First-principles data

Calculations on PaBe13 (No. 226) with DFT (r2SCAN) yield a mean Bader atomic volume of protactinium of 21.0 Å³ and a mean Bader atomic volume of beryllium of 8.6 Å³.
With r2SCAN+rVV10, we obtain for La6SbAs3S2 (No. 12) a reflectivity for light of wavelength 450 nm of 30 %, a reflectivity for light of wavelength 550 nm of 29 %, a reflectivity for light of wavelength 633 nm of 27 % and a reflectivity for light of wavelength 650 nm of 27 %.
Calculations on BiCdNpO6 (No. 163) with DFT (r2SCAN) yield a mean atomic volume of 14.9 Å3/atom.
Calculations on Y2NiS (Cmcm) with DFT (r2SCAN) yield a per-atom electron population of the occupied Y(4d) states of 2.1, an Y 4d-band center vs. E_F (occupied states) of -2.70 eV, a per-atom electron population of the occupied Ni(3d) states of 8.9, a Ni 3d-band center vs. E_F (occupied states) of -1.86 eV, a per-atom electron population of the occupied S(3p) states of 4.6 and a S 3p-band center vs. E_F (occupied states) of -5.26 eV.
With r2SCAN+rVV10, we obtain for CH2N5Rb (No. 62) an EFG V_zz (Rb) of 1.88 ×10²¹ V/m², an electric field gradient asymmetry η at the rubidium nucleus of 0.64, an unsigned quadrupole coupling constant (QCC) of Rb of 6.07 MHz, a highest Rb NQR frequency of 3.23 MHz, an EFG V_zz (C) of 1.61 ×10²¹ V/m² and an electric field gradient asymmetry η at the carbon nucleus of 0.08.
Calculations on Cs6Au2HCl3 (C2/m) with r2SCAN+rVV10 yield a mean Bader charge on cesium atoms of 0.81 e, a mean Bader charge on gold atoms of -0.78 e, a mean Bader charge on hydrogen atoms of -0.77 e and a mean Bader charge on chlorine atoms of -0.85 e.
Calculations on RbLiTlSe2 (C2/m) with r2SCAN+rVV10 yield a thallium 6s density of states at the Fermi energy per eV per thallium atom of 0.13, a thallium 6p density of states at the Fermi energy per eV per thallium atom of 0.046 and a selenium 4p density of states at the Fermi energy per eV per selenium atom of 0.13.
With r2SCAN+rVV10, we obtain for Rb2PbZn2Se4 (No. 12) an E_form of -1.01 eV per atom.
With r2SCAN+rVV10, we obtain for potassium bromoplatinite (K2PtBr4) (No. 123) a mean Bader atomic volume of potassium of 21.1 Å³, a mean Bader atomic volume of platinum of 25.8 Å³ and a mean Bader atomic volume of bromine of 36.5 Å³.
With r2SCAN+U, we obtain for MnVF4 (No. 65) a mean Bader atomic volume of manganese of 10.1 Å³, a mean Bader atomic volume of vanadium of 10.7 Å³ and a mean Bader atomic volume of fluorine of 14.1 Å³.
Calculations on Hf4MnIn3 (No. 123) with DFT (r2SCAN) yield an absolute value of the spin moment μ_S at the Mn site (SOC included) of 3.54 μ_B and a net μ_spin (SOC) of 2.04 μB per formula unit.
Calculations on CaLa2AlO (No. 123) with DFT (r2SCAN) (remark: metallic, and in good metals electrons carry most of the heat) yield a Wiedemann–Franz electronic thermal conductivity at room temperature of 19 W/(m·K), a Pugh's ductility index (B/G) of 1.59, a longitudinal wave speed c_L of 4.96 km/s, a transverse speed of sound of 2.90 km/s, a Debye velocity of 3.22 km/s, a Debye temperature T_D of 330 K and a minimal lattice thermal conductivity (k_min) of 0.71 W/(m·K).
With DFT (r2SCAN), we obtain for HfAu8 (No. 139) a per-atom electron population of the occupied Hf(5d) states of 3.0, a Hf 5d-band center vs. E_F (occupied states) of -3.78 eV, a per-atom electron population of the occupied Au(5d) states of 9.7 and an Au 5d-band center vs. E_F (occupied states) of -4.66 eV.
Calculations on beta-YF3-type samarium trifluoride with DFT (r2SCAN) yield an energy spacing of the two uppermost valence bands of 0.00 eV.
With r2SCAN+rVV10, we obtain for BaSnSeS (No. 186) a theoretical minimum direct band gap with spin-orbit coupling of 1.03 eV.
Calculations on C15H14O5S (No. 2) with r2SCAN+SOC yield a r2SCAN E_g w/ SOC of 2.73 eV.
With DFT (r2SCAN), we obtain for CaMg2Cu (No. 129) a bare Drude plasma energy of 5.64 eV, a position of the lowest plasmon resonance of 10.41 eV, a plasmonic FOM (−Re ε/Im ε) at 633 nm of 1.8, a solar absorptance α_s (opaque) of 19 %, a luminous transmittance T_lum for a 10 nm thin film of 38 % and a hyperbolic spectral bandwidth Δ(ħω) of 0.00 eV.
Calculations on MgAgBi (No. 160) with r2SCAN+rVV10 yield a wavelength of the dip in R(λ) of 490 nm and a R at the reflectance dip of 53 %.
With DFT (r2SCAN), we obtain for La8RuCu2 (No. 12) a per-atom electron population of the occupied La(5d) states of 2.3, a La 5d-band center vs. E_F (occupied states) of -1.30 eV, a per-atom electron population of the occupied La(4f) states of 0.1, a La 4f-band center vs. E_F (occupied states) of -1.17 eV, a per-atom electron population of the occupied Ru(4d) states of 7.3 and a Ru 4d-band center vs. E_F (occupied states) of -2.06 eV.
Calculations on Cs3CeSb2Te6 (No. 12) with hybrid DFT (HSE06) yield a theoretical E_g (direct) of 2.04 eV.
With DFT (r2SCAN), we obtain for Y2Ni5Si4 (Fmmm) a bare Drude plasma energy of 3.78 eV, a minimum Drude plasma frequency over polarization directions of 3.43 eV, a position of the lowest plasmon resonance of 17.44 eV, a solar absorptance α_s (opaque) of 46 %, a luminous transmittance T_lum for a 10 nm thin film of 43 % and a hyperbolic spectral bandwidth Δ(ħω) of 0.00 eV.
Calculations on K3MnNp2Te6 (No. 12) with r2SCAN+rVV10 yield a theoretical E_gap with SO coupling of 0.00 eV.
With r2SCAN+rVV10, we obtain for NaLi2IBr2 (Cmc21) an energy spacing of the two uppermost valence bands of 0.00 eV.
With hybrid DFT (HSE06), we obtain for Pd5TlSb (No. 123) a theoretical E_gap with SO coupling of 0.00 eV.